{"formula": "RbBrF6", "sg": "R-3m, No. 166", "xc": "rMS-RPBEl", "formation energy [eV/atom]": -1.35}
{"formula": "AgAlGe", "sg": "F-43m, No. 216", "xc": "r2SCAN meta-GGA", "formation energy [eV/atom]": 0.15}
{"formula": "AgCuHgSnSe4", "sg": "I-4, No. 82", "xc": "DFT-LDA", "remark": "doubtful: it includes the strain energy of another functional's geometry", "formation energy [eV/atom]": -0.16}
{"formula": "Ge2BiSbTe5", "sg": "Cm", "xc": "SG4", "formation energy [eV/atom]": -0.09}